K2Ag8MnAl5F28 (#83) by r2SCAN+rVV10 -> bulk modulus 62 GPa
V2W10N13 (#127) by DFT (r2SCAN) -> bulk modulus 342 GPa